Simulation summary

Q: What does HSE06 give for Ti8TaW27 (space group P3m1)?
A: The electronic DOS in a window of about ±0.4 eV centered on the Fermi energy is 0.595 states/eV per atom.

Task: estimate the PBEsol result for Ti at the Mn position (Ti_{Mn}) in VMoMn₄ (space group F-43m, no. 216) (1 out of 16).
Answer: electronic DOS in a window of about ±0.4 eV centered on the Fermi energy 1.441 states/eV per atom

Task: estimate the HSE12s result for Sn₅Te₇ (space group P-3m1, no. 164).
Answer: electronic DOS in a window of about ±0.4 eV centered on the Fermi energy 0.439 states/eV per atom

Q: What does WC give for a Pt substitutional (Pt_{Ag}) in Ag (1 out of 27) (remark: doubtful)?
A: The electronic DOS in a window of about ±0.4 eV centered on the Fermi energy is 0.330 states/eV per atom.

Task: estimate the PBEsol result for a neutral vacancy on the Au sublattice (V_{Au}) (4-fold site) in La₂AgAu₃Sn₄ (space group P-4m2, no. 115) (30-atom simulation cell).
Answer: electronic DOS in a window of about ±0.4 eV centered on the Fermi energy 0.420 states/eV per atom

Task: estimate the GAM result for Al substituting for Ga in Zr6AuGa (space group Pm-3) (1 in 4).
Answer: electronic DOS in a window of about ±0.4 eV centered on the Fermi energy 1.018 states/eV per atom

Task: estimate the vdW-DF-cx+U result for O at the B position (O_{B}) in NiB (space group Cmcm, no. 63) (x_O = 8.33%).
Answer: electronic DOS in a window of about ±0.4 eV centered on the Fermi energy 0.297 states/eV per atom

Task: estimate the r²SCAN+D3(BJ)-ATM result for a neutral vacancy on the Ba sublattice (V_{Ba}) in Ba₂TaAs₃ (space group Cmcm, no. 63) (24-atom simulation cell).
Answer: electronic DOS in a window of about ±0.4 eV centered on the Fermi energy 0.193 states/eV per atom

Q: What does r²SCAN+D3(BJ) give for Sc₂ZrO (space group Cmmm, no. 65)?
A: The electronic DOS in a window of about ±0.4 eV centered on the Fermi energy is 0.822 states/eV per atom.

Task: estimate the r²SCAN+SOC result for a neutral Au-on-Cu antisite in Au4Cu (space group I4/mmm) (25-atom cell) (remark: doubtful).
Answer: electronic DOS in a window of about ±0.4 eV centered on the Fermi energy 0.259 states/eV per atom

Q: What does PBEsol give for Mg substituting for In in Ag7In (space group Fm-3m) (1 in 4)?
A: The electronic DOS in a window of about ±0.4 eV centered on the Fermi energy is 0.263 states/eV per atom.

Q: What does r²SCAN+SOC give for Ta at the Hf position (Ta_{Hf}) (8-fold site) in Hf₅CuPb₃ (space group P6₃/mcm, no. 193) (x_Ta = 10%)?
A: The electronic DOS in a window of about ±0.4 eV centered on the Fermi energy is 0.658 states/eV per atom.

Task: estimate the HSE06 result for Li at the In position (Li_{In}) in fluorite-type PtIn₂ (1 out of 16).
Answer: electronic DOS in a window of about ±0.4 eV centered on the Fermi energy 0.331 states/eV per atom

Task: estimate the PBEsol result for CoNiSi (space group Pnma, no. 62).
Answer: electronic DOS in a window of about ±0.4 eV centered on the Fermi energy 0.788 states/eV per atom, Voigt–Reuss–Hill shear modulus 93.81 GPa, VRH Young's modulus 248.6 GPa, ν_VRH 0.325, polycrystalline longitudinal elastic wave velocity vl 6.844 km s⁻¹ and S-wave velocity of the polycrystalline material 3.485 km s⁻¹

Task: estimate the r²SCAN+rVV10 result for Cu substituting for Pd (site 1 of 7) in Mo3Pd13 (space group Amm2) (1 in 26).
Answer: electronic DOS in a window of about ±0.4 eV centered on the Fermi energy 0.818 states/eV per atom

Task: estimate the rMS-RPBEl result for Sb at the Ti position (Sb_{Ti}) in NiAs-type TiS (1 out of 18).
Answer: electronic DOS in a window of about ±0.4 eV centered on the Fermi energy 0.604 states/eV per atom

Q: What does LDA give for Ca₁₀InHg₅ (space group Cm, no. 8) (middle pair)?
A: The electronic DOS in a window of about ±0.4 eV centered on the Fermi energy is 0.938 states/eV per atom.

Q: What does r2SCAN give for a neutral vacancy on the Pd sublattice (V_{Pd}) (next to 12 Pd) in Pd₄Ag (space group R-3m, no. 166) (35-atom simulation cell)?
A: The electronic DOS in a window of about ±0.4 eV centered on the Fermi energy is 1.290 states/eV per atom.

Task: estimate the HSE06 result for Zr₈CO₃ (space group C2/m, no. 12).
Answer: electronic DOS in a window of about ±0.4 eV centered on the Fermi energy 0.441 states/eV per atom

Q: What does LDA (VWN) give for U4ReOsAl6 (space group P-3m1)?
A: The electronic DOS in a window of about ±0.4 eV centered on the Fermi energy is 1.764 states/eV per atom, the spin polarization ratio near the Fermi energy is 32.85 % and the largest single-site spin moment (m_max) is 1.624 μ_B.

Q: What does TM give for Au at the Zn position (Au_{Zn}) in YPdZn (space group P31m, no. 157) (1 out of 9)?
A: The electronic DOS in a window of about ±0.4 eV centered on the Fermi energy is 0.654 states/eV per atom.

Task: estimate the HISS result for a neutral Ni-on-Pd antisite defect (Ni_{Pd}) (next to 4 Co, 5 Ni and 3 Pd) in Co₂Pd₃Ni₃ (space group Cm, no. 8) (24-atom simulation cell) (remark: doubtful: the cells may be in different spin or electronic states, so their differences needn't come from the stated change).
Answer: electronic DOS in a window of about ±0.4 eV centered on the Fermi energy 0.264 states/eV per atom, spin polarization ratio near the Fermi energy -17.59 %, total spin moment per cell 22.11 μ_B and largest single-site spin moment (m_max) 2.014 μ_B

Task: estimate the HSE06 result for Pt₂Fe₃Si₂ (space group C2/m, no. 12) (remark: doubtful: it relaxed to a cell whose proportions differ from the given one's by over 8%).
Answer: electronic DOS in a window of about ±0.4 eV centered on the Fermi energy 0.259 states/eV per atom, spin polarization ratio near the Fermi energy -11.68 % and largest single-site spin moment (m_max) 3.097 μ_B

Task: estimate the PBEsol result for Cl at the Se position (Cl_{Se}) in Sc₄As₃Se (space group Pm-3m, no. 221) (1 out of 4).
Answer: electronic DOS in a window of about ±0.4 eV centered on the Fermi energy 0.277 states/eV per atom

Task: estimate the r2SCAN result for a neutral vacancy on the Ga sublattice (V_{Ga}) in Zr₄Ru₅Ga (space group P4/mmm, no. 123) (40-atom simulation cell).
Answer: electronic DOS in a window of about ±0.4 eV centered on the Fermi energy 0.354 states/eV per atom

Q: What does HSE06 give for P at the S position (P_{S}) (next to 1 Mg and 3 Mn) in Mg₂CrMn₃S₈ (space group R-3m, no. 166) (1 out of 16)?
A: The electronic DOS in a window of about ±0.4 eV centered on the Fermi energy is 0.219 states/eV per atom, the spin polarization ratio near the Fermi energy is 99.99 %, the total spin moment per cell is 29 μ_B and the largest single-site spin moment (m_max) is 4.177 μ_B.

Task: estimate the MS0 result for Hf₃Si₂ (space group P4/mbm, no. 127).
Answer: electronic DOS in a window of about ±0.4 eV centered on the Fermi energy 0.657 states/eV per atom

Task: estimate the HSE06 result for Cd at the Mg position (Cd_{Mg}) in MgYAu₂ (space group Fm-3m, no. 225) (1 out of 8).
Answer: electronic DOS in a window of about ±0.4 eV centered on the Fermi energy 0.455 states/eV per atom

Q: What does r2SCAN give for N at the C position (N_{C}) in GdCoC (space group P4₂/mmc, no. 131) (1 out of 8)?
A: The electronic DOS in a window of about ±0.4 eV centered on the Fermi energy is 0.491 states/eV per atom, the spin polarization ratio near the Fermi energy is -26.14 %, the total spin moment per cell is 64.02 μ_B and the largest single-site spin moment (m_max) is 6.955 μ_B.

Q: What does r²SCAN+rVV10 give for CoAl₆Si₂ (space group P31m, no. 157)?
A: The electronic DOS in a window of about ±0.4 eV centered on the Fermi energy is 0.234 states/eV per atom.

Q: What does r2SCAN give for a neutral vacancy on the Al sublattice (V_{Al}) (site 1 of 2) in ZrInAl₂ (space group I-4m2, no. 119) (36-atom simulation cell)?
A: The electronic DOS in a window of about ±0.4 eV centered on the Fermi energy is 0.423 states/eV per atom.

Q: What does optB88-vdW give for Ag at the Si position (Ag_{Si}) in epsilon-FeSi-type NiSi (1 out of 16)?
A: The electronic DOS in a window of about ±0.4 eV centered on the Fermi energy is 0.333 states/eV per atom.